DFT (r2SCAN) gives ScHfTaO6 in #102 (+4.5% uniaxial strain along [100]) (remark: without LO-TO splitting) a highest Γ-point phonon frequency of 819 cm^-1. optB88-vdW gives Nb7Au in #123 a DOS near E_F (about ±0.2 eV) of 0.929 states/eV per atom. DFT (r2SCAN) predicts that Ti2B in #160 (remark: without LO-TO splitting) has a highest Γ-point phonon frequency of 960 cm^-1. hybrid DFT (HSE06) predicts that SnSeTe in #164 has a theoretical band-gap energy of 0.00 eV. r2SCAN+SOC predicts that Pt4Al3GaGe4 in #215 has a mixing enthalpy with respect to F-43m PtGaGe and F-43m PtAlGe of -0.506 meV atom⁻¹. DFT (r2SCAN) gives Mo3Cu in #223 a ρ of 10.00 g cm⁻³, a ⟨d_NN⟩ of 2.515 Å, a lattice parameter a of 4.886 Å and an avg. NN distance at the Cu site (12 neighbors) of 2.732 Å. Stillinger-Weber (force field) predicts that HgCd4STe4 in #160 (+0.8% biaxial strain in the (0001) plane) has a lowest optical-branch frequency at the BZ center (negative for an imaginary mode) of 28.99 cm^-1. DFT (PBEsol) gives Cd4HgS5 in #119 an elastic Debye temperature θ_D of 205.4 K. mTASK gives RbLiWO4 in #82 (-1.2% uniaxial strain along [001]) a theoretical minimum vertical band gap of 6.879 eV. DFT (r2SCAN) gives NaCuZnSnSe4 in I-4 (remark: without LO-TO splitting) a highest Γ-point phonon frequency of 228 cm^-1. DFT (PBEsol) gives Sr2PtZnN in #123 (on the lattice of Sr2NiZnN) a phonon-limited in-plane resistivity ρ_ab at 300 K of 33.00 uOhm cm, a phonon-induced electrical resistivity in the c direction at 300 K of 12.15 uOhm cm, an electron-phonon mass enhancement parameter λ of 0.536 and a conduction-electron mean free path at 300 K of 5.996 nm. DFT (PBEsol) gives TiTaSi2 in #71 (remark: without LO-TO splitting) a highest Γ-point phonon frequency of 387 cm^-1.